Calculated properties

At the HSE06 on r2SCAN geometries level, a Ga atom (bonded to 4 O; 3.84 Å from the defect) at an O vacancy holding one H (charge -1; as H on metal; the missing O was bonded to 3 Ga; nearest metals Ga at 1.6 Å, In at 2.2 Å, Ga at 2.3 Å, Ga at 2.9 Å and Ga at 3.4 Å) in indium gallium oxide (amorphous, 1 In per 2 Ga) (remark: such values missed their lab check; a learned potential made the glass; metals trap two of the electrons, and in HSE06 such forms are almost never as stable as charge +1) shows a ⁷¹Ga quadrupolar coupling constant C_Q of 18.1 MHz.
At the HSE06 on r2SCAN geometries level, a Ga atom (bonded to 4 O; 2.70 Å from the defect) at interstitial H (charge -1; as H on metal; nearest metals Ga at 1.6 Å, Ga at 2.7 Å, Zn at 2.8 Å, Zn at 3.0 Å and Ga at 3.0 Å) in amorphous Ga-Zn oxide (Ga:Zn = 2:1) (remark: such values missed their lab check; a learned potential made the glass; usually not the lowest form at this charge; includes a lasting rearrangement of the glass) shows a ⁷¹Ga quadrupolar coupling constant C_Q of 31.6 MHz.